Compound, Case, Method, Remark, "S 2p3/2 BE (vs. E_vac of the adsorbate-free surface, one-point calibration to experiment) [eV]"
amorphous HfO2 with 6.7 F per nm², "S atom (bonded to H and C, and to Hf of the surface) of intact adsorbed EtSH, coverage 0.84 per nm²", HSE06 ΔSCF on r2SCAN+rVV10 geometries, "its lab check passed, but had no case like this; one small patch, and a learned potential made the glass; the surface is metastable, as it has a lower form", 169.66